Task: estimate the PET-MAD-S 1.6 (machine-learned potential) result for Ca2 In1 Pd1 [P4/mmm, tetragonal].
Answer: elastic constant C44 29.97 GPa, Poisson's ratio (Hill average) 0.297, longitudinal speed of sound in a polycrystal 3.898 km/s, transverse speed of sound in a polycrystal 2.095 km/s and elastic Debye temperature 239.1 K

Task: estimate the rigid-ion Morse (force field) result for O9 Sc4 Sr3 [R3, rhombohedral] (remark: doubtful).
Answer: elastic constant C44 48.35 GPa, Poisson's ratio (Hill average) 0.297, longitudinal speed of sound in a polycrystal 7.002 km/s, transverse speed of sound in a polycrystal 3.760 km/s and elastic Debye temperature 519.3 K

Task: estimate the PBEsol result for Ca1 O6 Pb1 Sr1 Zr1 [R3, rhombohedral].
Answer: elastic constant C44 62.83 GPa, highest zone-centre vibration of the computed cell 691.4 cm⁻¹, energy of mixing from Ca2ZrPbO6 and Sr2ZrPbO6 in the R3 structure 8.978 meV/atom, Poisson's ratio (Hill average) 0.299, longitudinal speed of sound in a polycrystal 5.883 km/s and transverse speed of sound in a polycrystal 3.152 km/s

Task: estimate the PBEsol result for As1 Ga5 P3 Sb1 [R3m, rhombohedral].
Answer: elastic constant C44 38.07 GPa, Poisson's ratio (Hill average) 0.257, Vickers hardness (empirical estimate) 6.240 GPa, longitudinal speed of sound in a polycrystal 5.143 km/s, transverse speed of sound in a polycrystal 2.942 km/s and elastic Debye temperature 346.3 K

Q: What does PBEsol give for In3Ga2P2Sb3 [R3m]?
A: The elastic constant C44 is 21.54 GPa, the Poisson's ratio (Hill average) is 0.304, the Vickers hardness (empirical estimate) is 3.422 GPa, the longitudinal speed of sound in a polycrystal is 3.899 km/s, the transverse speed of sound in a polycrystal is 2.068 km/s and the elastic Debye temperature is 225.2 K.

Q: What does LDA give for Au1 Ni2 Pb1 [Fm3̄m, cubic]?
A: The elastic constant C44 is 61.79 GPa and the Poisson's ratio (Hill average) is 0.409.

Task: estimate the PBEsol result for Al1 As2 In5 Sb4 [P3m1, trigonal].
Answer: elastic constant C44 19.69 GPa, Poisson's ratio (Hill average) 0.300, Vickers hardness (empirical estimate) 3.298 GPa, longitudinal speed of sound in a polycrystal 3.746 km/s, transverse speed of sound in a polycrystal 2.003 km/s and elastic Debye temperature 211.0 K

Task: estimate the SevenNet-l3i5 (machine-learned potential) result for Fe3 Ir1 Sc2 [R3̄m, rhombohedral].
Answer: elastic constant C44 51.88 GPa, Poisson's ratio (Hill average) 0.318, longitudinal speed of sound in a polycrystal 4.958 km/s, transverse speed of sound in a polycrystal 2.561 km/s and elastic Debye temperature 348.2 K

Q: What does PBEsol give for Mo1 V3 [P4/mmm, tetragonal]?
A: The elastic constant C44 is 15.85 GPa, the Drude plasma energy (mean over directions) is 7.497 eV, the Drude plasma energy (in the basal plane) is 7.393 eV, the Drude plasma energy (along c) is 7.702 eV, the resistivity times mean free path, ρλ (mean over directions) is 4.263 10⁻¹⁶ Ω m² and the resistivity times mean free path, ρλ (in the basal plane) is 4.360 10⁻¹⁶ Ω m².

Task: estimate the SevenNet-l3i5 (machine-learned potential) result for Al2 Ga1 N2 P1 [P3m1, trigonal].
Answer: elastic constant C44 39.35 GPa, Poisson's ratio (Hill average) 0.324, Vickers hardness (empirical estimate) 6.486 GPa, longitudinal speed of sound in a polycrystal 6.667 km/s, transverse speed of sound in a polycrystal 3.405 km/s and elastic Debye temperature 475.3 K

Q: What does MACE-MPA-0 (machine-learned potential) give for Zr2GaN [R3m]?
A: The elastic constant C44 is 82.99 GPa, the Poisson's ratio (Hill average) is 0.284, the longitudinal speed of sound in a polycrystal is 5.971 km/s, the transverse speed of sound in a polycrystal is 3.281 km/s and the elastic Debye temperature is 430.1 K.

Task: estimate the PET-OMat-S (machine-learned potential) result for Al1 Sr4 Zn1 [P4/mmm, tetragonal].
Answer: elastic constant C44 12.60 GPa, Poisson's ratio (Hill average) 0.219, longitudinal speed of sound in a polycrystal 3.273 km/s, transverse speed of sound in a polycrystal 1.964 km/s and elastic Debye temperature 192.2 K

Q: What does MACE-MPA-0 (machine-learned potential) give for CdSc2ZrO [P4/mmm]?
A: The elastic constant C44 is 75.87 GPa, the Poisson's ratio (Hill average) is 0.226, the longitudinal speed of sound in a polycrystal is 5.768 km/s, the transverse speed of sound in a polycrystal is 3.430 km/s and the elastic Debye temperature is 433.6 K.

Q: What does PET-OMat-S (machine-learned potential) give for Mg4 P2 Rb1 Sb1 [P4/mmm, tetragonal]?
A: The elastic constant C44 is 1.53 GPa and the Poisson's ratio (Hill average) is 0.328.

Task: estimate the PET-OMAD-S (machine-learned potential) result for As4 Be1 Mg1 Si2 [I4̄, tetragonal].
Answer: elastic constant C44 48.37 GPa, Poisson's ratio (Hill average) 0.273, longitudinal speed of sound in a polycrystal 5.533 km/s, transverse speed of sound in a polycrystal 3.091 km/s and elastic Debye temperature 371.0 K

Task: estimate the PET-OMat-S (machine-learned potential) result for Ag3 S1 Se3 Ta1 [R3m, rhombohedral].
Answer: elastic constant C44 13.76 GPa, Poisson's ratio (Hill average) 0.293, longitudinal speed of sound in a polycrystal 2.567 km/s, transverse speed of sound in a polycrystal 1.389 km/s and elastic Debye temperature 148.2 K

Q: What does PET-OMAD-S (machine-learned potential) give for Bi1 Y1 Zr1 [I4/mmm, tetragonal]?
A: The elastic constant C44 is 37.48 GPa, the Poisson's ratio (Hill average) is 0.305, the longitudinal speed of sound in a polycrystal is 3.763 km/s, the transverse speed of sound in a polycrystal is 1.994 km/s and the elastic Debye temperature is 225.1 K.

Task: estimate the PET-OMat-S (machine-learned potential) result for Mg1 Nb1 Ni2 [P4/mmm, tetragonal].
Answer: elastic constant C44 84.48 GPa, Poisson's ratio (Hill average) 0.319, longitudinal speed of sound in a polycrystal 5.120 km/s, transverse speed of sound in a polycrystal 2.642 km/s and elastic Debye temperature 364.0 K

Q: What does PET-MAD-S 1.6 (machine-learned potential) give for P1 Sn1 Sr4 [P4/mmm, tetragonal]?
A: The elastic constant C44 is 6.53 GPa, the Poisson's ratio (Hill average) is 0.318, the longitudinal speed of sound in a polycrystal is 3.515 km/s, the transverse speed of sound in a polycrystal is 1.816 km/s and the elastic Debye temperature is 181.8 K.

Q: What does PBEsol give for H1 In1 S2 [R3m, rhombohedral]?
A: The elastic constant C44 is 2.04 GPa.

Q: What does PET-OMAD-S (machine-learned potential) give for Bi2 Ga5 P1 Sb2 [R3m, rhombohedral]?
A: The elastic constant C44 is 20.99 GPa, the Poisson's ratio (Hill average) is 0.290, the longitudinal speed of sound in a polycrystal is 3.586 km/s, the transverse speed of sound in a polycrystal is 1.951 km/s and the elastic Debye temperature is 213.7 K.

Task: estimate the PET-MAD-S 1.6+D3(BJ) (machine-learned potential) result for Rb1 Rh1 Se2 [R3m, rhombohedral].
Answer: elastic constant C44 31.96 GPa, Poisson's ratio (Hill average) 0.276, longitudinal speed of sound in a polycrystal 4.098 km/s, transverse speed of sound in a polycrystal 2.279 km/s and elastic Debye temperature 263.3 K

Q: What does SevenNet-l3i5 (machine-learned potential) give for Ag1 Cd1 Na1 O4 Sn1 [I4̄, tetragonal]?
A: The elastic constant C44 is 19.40 GPa and the Poisson's ratio (Hill average) is 0.394.

Task: estimate the PET-MAD-S 1.6 (machine-learned potential) result for Cs2AlBr5 [P4/mmm].
Answer: elastic constant C44 7.37 GPa, Poisson's ratio (Hill average) 0.244, longitudinal speed of sound in a polycrystal 2.333 km/s, transverse speed of sound in a polycrystal 1.359 km/s and elastic Debye temperature 132.3 K